SevenNet-0 (machine-learned potential) predicts that Cu$_2$LiS$_3$SeTa (No. 8) has a VRH shear modulus G of 11.01 GPa, a VRH Young's modulus of 28.11 GPa, a highest Γ-point phonon frequency of the simulation cell of 404.8 cm-1, a ΔE$_{mix}$ vs. P$\bar{4}$2m LiCu$_2$TaSe$_4$ and P$\bar{4}$2m LiCu$_2$TaS$_4$ of -1.546 meV per atom, a ν$_H$ of 0.277 and a longitudinal sound velocity v$_l$ (polycrystalline) of 2.897 km/s.
DFT-PBEsol predicts that Ag$_2$In$_2$S$_5$Zn (No. 8) has a VRH shear modulus G of 19.00 GPa, a VRH Young's modulus of 51.95 GPa, a ν$_H$ of 0.367, a longitudinal sound velocity v$_l$ (polycrystalline) of 4.307 km/s, a polycrystalline shear wave velocity of 1.973 km/s and a θ$_D$ from elastic constants of 233.3 K.
r2SCAN+rVV10 predicts that Cl$_3$LiMn (No. 148) has a VRH shear modulus G of 16.75 GPa, a VRH Young's modulus of 43.72 GPa, an elastic tensor component C$_{11}$ of 62.72 GPa, an elastic tensor component C$_{12}$ of 27.80 GPa, an elastic tensor component C$_{13}$ of 23.69 GPa and an elastic tensor component C$_{33}$ of 61.45 GPa.
MACE-MPA-0 (machine-learned potential) predicts that Al$_2$Co$_5$Ga$_4$ (No. 44) has a VRH shear modulus G of 83.48 GPa, a VRH Young's modulus of 212.9 GPa, a highest Γ-point phonon frequency of the simulation cell of 322.0 cm-1, a ΔE$_{mix}$ vs. Immm Co$_5$Ga$_6$ and Immm Co$_5$Al$_6$ of -4.766 meV per atom, a ν$_H$ of 0.275 and a longitudinal sound velocity v$_l$ (polycrystalline) of 5.985 km/s.
DFT-PBEsol gives Cs$_2$O$_4$Os (No. 121) a VRH shear modulus G of 2.86 GPa, a VRH Young's modulus of 8.07 GPa, an elastic tensor component C$_{11}$ of 25.10 GPa, an elastic tensor component C$_{12}$ of 12.61 GPa, an elastic tensor component C$_{13}$ of 11.01 GPa and an elastic tensor component C$_{33}$ of 17.69 GPa.
DFT-r2SCAN gives Al$_2$As$_2$Ga$_2$PSb (No. 6) a VRH shear modulus G of 44.12 GPa, a VRH Young's modulus of 109.8 GPa, a ΔE$_{mix}$ vs. Pmm2 Ga$_2$Al$_2$PAs$_3$ and Pmm2 Ga$_2$Al$_2$PSb$_3$ of 19.80 meV per atom, a ν$_H$ of 0.244, a H$_V$ (empirical estimate) of 6.662 GPa and a longitudinal sound velocity v$_l$ (polycrystalline) of 5.470 km/s.
MACE-MPA-0 (machine-learned potential) predicts that CoNi$_3$Pt (No. 107) has a VRH shear modulus G of 93.75 GPa, a VRH Young's modulus of 245.6 GPa, an elastic tensor component C$_{11}$ of 369.7 GPa, an elastic tensor component C$_{12}$ of 109.1 GPa, an elastic tensor component C$_{13}$ of 174.1 GPa and an elastic tensor component C$_{33}$ of 282.8 GPa.
MACE-MPA-0 (machine-learned potential) predicts that Cr$_3$Fe$_2$Ir$_4$ (No. 71) (remark: not the ground state) has a VRH shear modulus G of 138.3 GPa, a VRH Young's modulus of 341.5 GPa, a highest Γ-point phonon frequency of the simulation cell of 225.4 cm-1, a ν$_H$ of 0.235, a longitudinal sound velocity v$_l$ (polycrystalline) of 5.219 km/s and a polycrystalline shear wave velocity of 3.073 km/s.
SevenNet-l3i5 (machine-learned potential) predicts that NiRuSb$_2$Ti$_2$ (No. 122) has a VRH shear modulus G of 41.59 GPa, a VRH Young's modulus of 112.7 GPa, an elastic tensor component C$_{11}$ of 185.2 GPa, an elastic tensor component C$_{12}$ of 102.8 GPa, an elastic tensor component C$_{13}$ of 101.3 GPa and an elastic tensor component C$_{33}$ of 181.7 GPa.
DFT-r2SCAN gives LiAgScAlSe4 (I-4) a VRH shear modulus G of 12.57 GPa, a VRH Young's modulus of 34.41 GPa, an elastic tensor component C$_{11}$ of 54.83 GPa, an elastic tensor component C$_{12}$ of 39.10 GPa, an elastic tensor component C$_{13}$ of 38.03 GPa and an elastic tensor component C$_{33}$ of 53.25 GPa.
DFT-PBEsol predicts that chalcopyrite AgS$_2$Tl has a VRH shear modulus G of 14.45 GPa, a VRH Young's modulus of 40.02 GPa, an elastic tensor component C$_{11}$ of 67.78 GPa, an elastic tensor component C$_{12}$ of 52.79 GPa, an elastic tensor component C$_{13}$ of 52.42 GPa and an elastic tensor component C$_{33}$ of 68.33 GPa.
PET-OMAD-S (machine-learned potential) predicts that Ba$_3$Bi$_4$In$_2$ (No. 12) has a VRH shear modulus G of 10.80 GPa, a VRH Young's modulus of 28.25 GPa, a ν$_H$ of 0.307, a longitudinal sound velocity v$_l$ (polycrystalline) of 2.305 km/s, a polycrystalline shear wave velocity of 1.216 km/s and a θ$_D$ from elastic constants of 121.1 K.
PET-MAD-S 1.6 (machine-learned potential) gives tetragonal silver indium sulfide a VRH shear modulus G of 10.48 GPa, a VRH Young's modulus of 29.54 GPa, an elastic tensor component C$_{11}$ of 63.55 GPa, an elastic tensor component C$_{12}$ of 51.82 GPa, an elastic tensor component C$_{13}$ of 50.09 GPa and an elastic tensor component C$_{33}$ of 59.93 GPa.
DFT-PBEsol predicts that Cs2AgCuBr6 (I4/mmm) has a VRH shear modulus G of 8.78 GPa, a VRH Young's modulus of 22.27 GPa, an elastic tensor component C$_{11}$ of 38.28 GPa and an elastic tensor component C$_{12}$ of 20.33 GPa.
PET-OMat-S+D3(BJ) (machine-learned potential) predicts that CdHg$_4$S$_2$Se$_3$ (No. 44) has a VRH shear modulus G of 14.32 GPa, a VRH Young's modulus of 39.27 GPa, a ν$_H$ of 0.371, a longitudinal sound velocity v$_l$ (polycrystalline) of 3.110 km/s, a polycrystalline shear wave velocity of 1.406 km/s and a θ$_D$ from elastic constants of 155.7 K.
MACE-MPA-0 (machine-learned potential) predicts that AsBa$_9$Bi$_2$O$_3$ (No. 164) has a VRH shear modulus G of 10.42 GPa, a VRH Young's modulus of 27.91 GPa, a highest Γ-point phonon frequency of the simulation cell of 202.6 cm-1, a ΔE$_{mix}$ vs. Pm$\bar{3}$m Ba$_3$BiO and Pm$\bar{3}$m Ba$_3$AsO of 0.421 meV per atom, a ν$_H$ of 0.339 and a longitudinal sound velocity v$_l$ (polycrystalline) of 2.714 km/s.
DFT-r2SCAN predicts that Hg$_4$Mg$_2$S$_2$SeTe$_3$ (No. 1) has a VRH shear modulus G of 14.62 GPa, a VRH Young's modulus of 39.57 GPa, a ΔE$_{mix}$ vs. Cm MgHg$_2$STe$_2$ and Cm MgHg$_2$SSe$_2$ of -3.109 meV per atom, a ν$_H$ of 0.354, a longitudinal sound velocity v$_l$ (polycrystalline) of 3.197 km/s and a polycrystalline shear wave velocity of 1.522 km/s.
DFT-HSE06 predicts that Br$_2$I$_2$K$_2$Te (No. 69) has a VRH shear modulus G of 4.18 GPa, a VRH Young's modulus of 10.84 GPa, a ΔE$_{mix}$ vs. I4/mmm K$_2$TeI$_4$ and I4/mmm K$_2$TeBr$_4$ of -1.450 meV per atom, a ν$_H$ of 0.297, a longitudinal sound velocity v$_l$ (polycrystalline) of 2.009 km/s and a polycrystalline shear wave velocity of 1.080 km/s.
PET-OMat-S (machine-learned potential) predicts that SrAg2Zn (R-3m) has a VRH shear modulus G of 17.29 GPa, a VRH Young's modulus of 45.41 GPa, an elastic tensor component C$_{11}$ of 83.42 GPa, an elastic tensor component C$_{12}$ of 40.32 GPa, an elastic tensor component C$_{13}$ of 19.45 GPa and an elastic tensor component C$_{33}$ of 54.74 GPa.
MACE-MPA-0 (machine-learned potential) predicts that CuGaO$_6$Sn$_2$ (No. 146) has a VRH shear modulus G of 50.71 GPa, a VRH Young's modulus of 136.7 GPa, an elastic tensor component C$_{11}$ of 266.3 GPa, an elastic tensor component C$_{12}$ of 143.0 GPa, an elastic tensor component C$_{13}$ of 91.66 GPa and an elastic tensor component C$_{33}$ of 197.6 GPa.
PET-OMAD-S (machine-learned potential) predicts that Ba$_3$Ga$_2$Pd$_2$ (No. 71) has a VRH shear modulus G of 8.89 GPa, a VRH Young's modulus of 24.74 GPa, a ν$_H$ of 0.391, a longitudinal sound velocity v$_l$ (polycrystalline) of 2.812 km/s, a polycrystalline shear wave velocity of 1.189 km/s and a θ$_D$ from elastic constants of 130.5 K.
MACE-MPA-0 (machine-learned potential) gives CdHgMg$_2$Se$_4$ (No. 156) a VRH shear modulus G of 14.67 GPa, a VRH Young's modulus of 39.38 GPa, an elastic tensor component C$_{11}$ of 62.29 GPa, an elastic tensor component C$_{12}$ of 35.10 GPa, an elastic tensor component C$_{13}$ of 27.78 GPa and an elastic tensor component C$_{33}$ of 67.53 GPa.
DFT-PBEsol predicts that CaSbO4 (P-1) has a VRH shear modulus G of 36.14 GPa, a VRH Young's modulus of 96.54 GPa, a ν$_H$ of 0.336, a longitudinal sound velocity v$_l$ (polycrystalline) of 5.761 km/s and a polycrystalline shear wave velocity of 2.867 km/s.
MACE-MPA-0 (machine-learned potential) predicts that Ag$_6$AsO$_8$P (No. 146) has a VRH shear modulus G of 10.82 GPa, a VRH Young's modulus of 30.61 GPa, a highest Γ-point phonon frequency of the simulation cell of 906.4 cm-1, a ΔE$_{mix}$ vs. R3c Ag$_3$PO$_4$ and R3c Ag$_3$AsO$_4$ of 2.051 meV per atom, a ν$_H$ of 0.415 and a longitudinal sound velocity v$_l$ (polycrystalline) of 3.493 km/s.